r2SCAN meta-GGA gives Ge incorporated on the Al sublattice (GeAl) in ordered Mg3Ga0.5Al0.5 in P4/mmm (1 of 4 replaced) a lattice constant a of 4.305 Å, a lattice constant c of 8.755 Å, a ⟨d⟩ from the doped site to its 12 NNs of 3.061 Å and a per-atom volume change ΔV/V_0 of -0.614 %.